Computed values

the vapor-phase conversion of Sn(CH₃)₄ and Zn(C₂H₅)₂ into Sn(C₂H₅)(CH₃)₃ and Zn(C₂H₅)(CH₃) by exchange of ligands was studied in ωB97X-D3(BJ), where its ΔS‡(298 K, 1 bar) relative to separated reactants on the singlet surface equals -189.9 J/(mol K) and its vibrational zero-point component of Δ‡H on the singlet PES referenced to the separated reactants equals 3.3 kJ mol⁻¹.
Within ωB97X-D3(BJ), the vapor-phase conversion of SiH₂I₂ and SnCl₄ into SiHClI₂ and SnHCl₃ by exchange of ligands is found to have a ΔS‡(298 K, 1 bar) relative to separated reactants on the singlet surface of -176.0 J/(mol K) and a vibrational zero-point component of Δ‡H on the singlet PES referenced to the separated reactants of 3.0 kJ mol⁻¹.
Within ωB97X-D3(BJ), the gas-phase ligand exchange In(C2H5)F2 + Zn(C2H5)2 → In(C2H5)2F + Zn(C2H5)F is found to have a ΔS‡(298 K, 1 bar) relative to separated reactants on the singlet surface of -197.7 J/(mol K) and a vibrational zero-point component of Δ‡H on the singlet PES referenced to the separated reactants of 3.3 kJ mol⁻¹.
the gas-phase protolysis Nb(CH3O)5 + HCl → Nb(CH3O)4Cl + CH3OH was studied in ωB97X-D3(BJ), where its ΔS‡(298 K, 1 bar) relative to separated reactants on the singlet surface equals -151.6 J/(mol K) and its vibrational zero-point component of Δ‡H on the singlet PES referenced to the separated reactants equals 8.8 kJ mol⁻¹.
the gas-phase protolysis Pt(CH3)3Cp + PH3 → Pt(CH3)2(PH2)Cp + CH4 was studied in ωB97X-D3(BJ), where its ΔS‡(298 K, 1 bar) relative to separated reactants on the singlet surface equals -159.0 J/(mol K) and its vibrational zero-point component of Δ‡H on the singlet PES referenced to the separated reactants equals 0.0 kJ mol⁻¹.
Within ωB97X-D3(BJ), the gas-phase reaction Ru(C2H5)Cp(CO) + Si(NH2)(OSiH3)3 → RuH(NHSi(OSiH3)3)(C2H5)Cp(CO) (second reactant: a molecular model of an amino group on oxide; surface modeled: silicon oxynitride) is found to have a ΔS‡(298 K, 1 bar) relative to separated reactants on the singlet surface of -223.7 J/(mol K) and a vibrational zero-point component of Δ‡H on the singlet PES referenced to the separated reactants of -0.5 kJ mol⁻¹.
the gas-phase protolysis SiBr2(OH)2 + H2O → SiBr(OH)3 + HBr was studied in ωB97X-D3(BJ), where its ΔS‡(298 K, 1 bar) relative to separated reactants on the singlet surface equals -171.1 J/(mol K) and its vibrational zero-point component of Δ‡H on the singlet PES referenced to the separated reactants equals 8.6 kJ mol⁻¹.
the gas-phase reaction SiCl(CH₃)₂(OCH₃) + CH₃OH → SiCl(CH₃)(OCH₃)₂ + CH₄ was studied in ωB97X-D3(BJ), where its ΔS‡(298 K, 1 bar) relative to separated reactants on the singlet surface equals -182.5 J/(mol K) and its vibrational zero-point component of Δ‡H on the singlet PES referenced to the separated reactants equals -2.8 kJ mol⁻¹.